Calculated properties

With r2SCAN with HSE06 band edges, we obtain for Ni on Hf's site in HfO2 (space group P42/nmc) (remark: this method missed its lab check on levels) a 0–0 transition energy for electron capture starting from charge state -1 of 4.27 eV, a reorganization energy for electron capture by the q = -1 defect of 1.47 eV, an average phonon energy ⟨ħω⟩ for electron trapping at a defect of charge -1 of 41 meV, a lower bound to the Huang-Rhys S factor for electron capture at a centre in charge state -1 of 36.3, a configuration-coordinate crossing-point barrier for electron capture by the -1 charge state of 1.33 eV and an emission linewidth at 300 K for electron capture by the -1 charge state of 0.71 eV.

Calculations on niobium replacing aluminum (Nb_Al) in luzonite Ga₃AlAs₄ (alloy with an ordered atomic arrangement) with HSE yield a 0–0 transition energy for electron capture starting from charge state +1 of 1.29 eV, a reorganization energy for electron capture by the q = +1 defect of 0.12 eV, an average phonon energy ⟨ħω⟩ for electron trapping at a defect of charge +1 of 27 meV, a lower bound to the Huang-Rhys S factor for electron capture at a centre in charge state +1 of 4.4, a configuration-coordinate crossing-point barrier for electron capture by the +1 charge state of 2.87 eV and a PL peak position for radiative electron capture by the +1 charge state of 1.17 eV.

Calculations on Sn on As's site in Al2SbAs (space group P-4m2) (an ordered alloy) with r2SCAN+rVV10 with HSE06 band edges (remark: this method missed its lab check on levels) yield a 0–0 transition energy for electron capture starting from charge state 0 of 0.90 eV, a reorganization energy for electron capture by the q = 0 defect of 0.17 eV, an average phonon energy ⟨ħω⟩ for electron trapping at a defect of charge 0 of 34 meV, a lower bound to the Huang-Rhys S factor for electron capture at a centre in charge state 0 of 4.9, a configuration-coordinate crossing-point barrier for electron capture by the 0 charge state of 0.81 eV and an emission linewidth at 300 K for electron capture by the 0 charge state of 0.23 eV.

Calculations on zinc replacing titanium (Zn_Ti) in rutile TiO₂ with r2SCAN with HSE06 band edges yield a 0–0 transition energy for electron capture starting from charge state +1 of 3.04 eV, a reorganization energy for electron capture by the q = +1 defect of 1.55 eV, an average phonon energy ⟨ħω⟩ for electron trapping at a defect of charge +1 of 61 meV, a configuration-coordinate crossing-point barrier for electron capture by the +1 charge state of 0.36 eV and an emission linewidth at 300 K for electron capture by the +1 charge state of 0.80 eV.